Simulation summary

[r2SCAN+rVV10//rev-vdW-DF2] the reaction CH3CHCH* → CH2CHCH* + H* on Si-terminated MnP-type RhSi(011) (axes b < a < c) (remark: the same calculation in rev-vdW-DF2 missed its lab check): activation barrier from the adsorbed reactant = 0.97 eV
[B2GP-PLYP-D3(BJ)//ωB97X-D3(BJ)] gas-phase dissociative electron attachment e⁻ + MoCl3(NEt2) → MoCl3⁻ + NEt2 (remark: not checked against measurements): thermochemical threshold energy at 0 K = 0.78 eV
[HSE06-D3//r2SCAN+rVV10] AlCl3 on clean Ge(111)-(2×2) with adatoms and rest atoms, molecular adsorbate, areal density 0.60 nm⁻² (remark: the same calculation in r2SCAN+rVV10 missed its lab check; counts from the monomer, though the vapour can be largely dimers): adsorption energy (negative if bound) = -1.89 eV
[DFT-LDA] perovskite SrSnO3, (001) film at 0% biaxial strain, space group Pnma, pseudocubic axes a ≤ b, single domain at 0 K and fixed strain (remark: not checked against measurements): lowest principal static permittivity = 14.9, middle principal static permittivity = 16.4, highest principal static permittivity = 17.0
[RPBE//r2SCAN+rVV10] otherwise H-covered Si(001)-2×1, with one Sn atom in the nearest like top site that isn't bonded to the site, reaction SiH2Cl2(g) → SiH2Cl* + Cl* (dissociative adsorption) at the two atoms of one dimer (bare Si and bare Si), 2.36 nm² cell (remark: r2SCAN+rVV10 missed its lab check on barriers): activation barrier (from the adsorbed state) = 0.09 eV, transition-state energy (relative to the separated reactants) = 0.21 eV, reverse barrier = 1.86 eV, overall barrier (largest rise from any state to a later one) = 0.21 eV
[rev-vdW-DF2] surface reaction BCl2_ads → BCl_ads + Cl_ads on Mo(110) with 23.2 × 10¹⁴ cm⁻² of preadsorbed B, surface cell area 1.12 nm²: Cl-B distance in the transition state (breaking bond) = 2.31 Å, magnitude of the transition state's imaginary frequency (rigid slab) = 168 cm-1, net Bader charge on the adsorbate in the transition state = -0.45 e, zero-point correction to the forward barrier = -0.02 eV
[r²SCAN] hexagonal La2O3 [P-3m1], vanadium substitutional on lanthanum, lowest-energy structure taken separately for each charge (remark: not checked against measurements): lowest principal value of the elastic dipole (positive if it expands the crystal) (charge +2, Fermi level at the valence band top) = -5.6 eV, middle principal value of the elastic dipole (positive if it expands the crystal) (charge +2, Fermi level at the valence band top) = -5.6 eV, highest principal value of the elastic dipole (positive if it expands the crystal) (charge +2, Fermi level at the valence band top) = 9.0 eV
[HSE06 on r2SCAN geometries] amorphous multicomponent oxide with In, Ga and Zn cations in a mole ratio of 10:1:1, O atom (bonded to 2 In and 1 Ga; to 3 In and 1 Ga without the defect; 2.56 Å from the defect) at interstitial H (charge -1; as H on metal; nearest metals In at 1.8 Å, In at 1.9 Å, Ga at 3.1 Å, Ga at 3.3 Å and In at 3.3 Å) (remark: such values missed their lab check; a learned potential made the glass; usually not the lowest form at this charge; includes a lasting rearrangement of the glass): quadrupole coupling C_Q of ¹⁷O = 5.98 MHz
[LC-ωPBE-D3(BJ)/SMD//B3LYP-D4] the aqueous cleavage of the Si-Si bond of SiH2(OH)-SiH2SiH3 (a cluster model of silicon) by OH⁻, 3 further explicit waters, etchant at 1 mol/L, associative path (remark: this method missed its lab check): Gibbs energy barrier at 25 °C (largest rise from the reactants or any minimum reached first) = 50.1 kJ/mol, log10 of the Eyring rate per bond in s⁻¹ (25 °C, 1 mol/L of etchant) = 4.0
[transition-state theory on r2SCAN+rVV10] amorphous SiOCN with 11% H (modelled as Si40O40N18C10H14), one Ar atom, at one cell's bottleneck, in a ring of 7 Si, 2 N and 5 O atoms, centred 1.81 Å from the nearest atom of the undisturbed glass, closest contact Ar to O 2.50 Å (remark: not checked against measurements; the glass is a bond-switching model; uncertain by an order of magnitude or more; a real film may be far more permeable): log10 of the permeability in mol/(m s Pa) (that cell's, dilute gas, 200 °C) = -42.6, log10 of the permeability in mol/(m s Pa) (that cell's, dilute gas, 400 °C) = -34.2
[transition-state theory on ωB97M-V//r2SCAN+rVV10] amorphous Si2N2O surface terminated with 1.7 NH2, 3.4 OH and 3.4 NH groups per nm², reaction O-H* + PCl3 → O-PCl2* + HCl, 1.18 nm² supercell, gas pressure 10 Pa (remark: r2SCAN+rVV10 missed its lab check on sticking probabilities; its edge-sharing tetrahedra may be unusually reactive; one patch of a glass that a learned potential made; the adsorbed by-product has given its proton to another atom; the slab has a lower form; with estimated vibrations): log10 of the net rate per site in s⁻¹, ignoring competing reactions (150 °C) = -9.5, log10 of the net rate per site in s⁻¹, ignoring competing reactions (250 °C) = -7.9, log10 of the net rate per site in s⁻¹, ignoring competing reactions (350 °C) = -6.8, log10 of the net rate per site in s⁻¹, ignoring competing reactions (450 °C) = -6.0
[binary-encounter-Bethe (BEB) theory on Hartree-Fock orbitals with an ωB97M-V threshold] gaseous ICl3, name: iodine trichloride (remark: not checked against measurements): total electron-impact ionization cross section at 12 eV = 0.306 Å², total electron-impact ionization cross section at 15 eV = 1.91 Å², total electron-impact ionization cross section at 20 eV = 5.31 Å², total electron-impact ionization cross section at 30 eV = 9.75 Å², total electron-impact ionization cross section at 50 eV = 13.2 Å², total electron-impact ionization cross section at 70 eV = 13.7 Å²
[r²SCAN] amorphous multicomponent oxide with In, Ga and Zn cations in a mole ratio of 3:1:1, O atom (bonded to 1 In, 1 Ga and 1 Zn; 2.92 Å from the defect) at an O vacancy (charge 0; the missing O was bonded to 3 In; nearest metals In at 1.7 Å, In at 2.0 Å, In at 2.6 Å, Zn at 3.3 Å and In at 3.6 Å) (remark: such values missed their lab check; a learned potential made the glass): quadrupole coupling C_Q of ¹⁷O = 3.32 MHz, field-gradient asymmetry η = 0.49
[HSE06+rVV10 on r2SCAN+rVV10 geometries] one Pt atom on an ideal, vacancy-free GaSe ML membrane (freestanding) (remark: not checked against measurements; a trap on the path costs more to leave): barrier to pass through the sheet from where it lands = 0.59 eV
[r2SCAN+rVV10] planar-constrained hexagonal h-ZnO with 4.17% of the cations replaced by Na and 4.17% by Sc, unstressed, disorder represented by a single Zn44Na2Sc2O48 quasirandom cell: mean Bader charge of Zn = 1.31 e, mean Bader charge of Na = 0.85 e, mean Bader charge of Sc = 2.05 e, mean Bader charge of O = -1.32 e
[ωB97M-V//r2SCAN+rVV10] (100) ScF3 at the fivefold site, ligand transfer F* + SiCl2(CH3)2 → Cl* + SiFCl(CH3)2, which hands Cl to a top Sc atom (originally bonded to 5 F), 1.62 nm² surface cell (remark: r2SCAN+rVV10 missed its lab check on barriers): activation barrier (from the adsorbed state) = 0.57 eV, transition-state energy (relative to the separated reactants) = -0.41 eV, reverse barrier (from the adsorbed products) = 0.72 eV, overall barrier (largest rise from any state to a later one, desorption included) = 0.67 eV
[GGA-PBEsol] B2 RuAl [Pm-3m], Mg on Ru's site (remark: not checked against measurements): relaxation volume = 5.8 Å³, slope of the formation energy with tensile biaxial strain in the (001) plane = -83 meV/%, slope of the formation energy with tensile strain under uniaxial stress along [100] = -28 meV/%
[rev-vdW-DF2] WO2(C2H5)Cl(ads) → WO2(C2H4)Cl(ads) + H(ads) on the W(110) surface: C-H distance in the transition state (breaking bond) = 1.58 Å, magnitude of the transition state's imaginary frequency (rigid slab) = 1097 cm-1, net Bader charge on the adsorbate in the transition state = -2.23 e, zero-point correction to the forward barrier = -0.20 eV
[HSE] Al on N's site in free-standing monolayer h-BN (remark: the same atoms are lower as another defect; such sites, shapes and spins missed their lab check): net spin moment (charge +1) = 1 μB, distance from the Al atom to its nearest neighbour, B (charge +1) = 2.25 Å, Bader charge of the Al atom (charge +1) = 0.91 e, net spin moment (charge 0) = 0.0 μB, distance from the Al atom to its nearest neighbour, B (charge 0) = 2.13 Å, Bader charge of the Al atom (charge 0) = 0.96 e
[optB88-vdW//rev-vdW-DF2] cleavage of bromine from surface-bound Al(CH3)2BrCl, with Al(CH3)2Cl and Br both staying adsorbed, on Al3Ti(110) terminated by aluminum (remark: this method puts whole depositions too far uphill; an adsorbate has partly split): reaction energy (each species adsorbed separately) = 0.18 eV
[r2SCAN+rVV10] a 6-atom Mo cluster on Ag(111) (remark: this method missed its lab check; reactions weren't searched for, so a lower one may exist): energy of a form that breaks surface bonds, relative to the lowest intact form = -0.44 eV
[rev-vdW-DF2] cleavage of chlorine from surface-bound SiClF3, with SiF3 and Cl both staying adsorbed, on Mo5Si3(110) terminated by silicon (remark: this method missed its lab check): activation barrier from the adsorbed reactant = 0.49 eV, energy of the transition state relative to the gas-phase reactant = 0.22 eV
[HSE06 (relaxed in HSE06)] amorphous indium gallium zinc oxide (In:Ga:Zn = 4:1:1 in atomic ratio) with interstitial oxygen, site relaxing to a peroxide at q = 0, first O: d(O–In) = 2.12, 2.29 Å, second O: d(O–Ga) = 2.07 Å, d(O–In) = 2.17, 2.49 Å (remark: a learned potential made the glass; not checked against measurements, and a related check on crystals missed; one site in one model; includes a lasting rearrangement of the glass): transition level below conduction band (-1/-2) = 1.14 eV, transition level above valence band (0/-2) = 1.45 eV, transition level above valence band (-1/-2) = 1.16 eV
[r2SCAN-D4//ωB97X-D3(BJ)] gaseous Fe(acac), name: (acetylacetonato)iron (remark: a ground state's spin is unsure): electronic energy of the quartet relative to the sextet = 0.16 eV